With HSE06, we obtain for lanthanum on the hafnium site adjacent to scandium on the hafnium site in monoclinic hafnium dioxide [P2₁/c, #14] a binding energy (positive if they attract) (La_Hf(-1) + Sc_Hf(-1) → La_Hf–Sc_Hf(-2)) of -0.11 eV.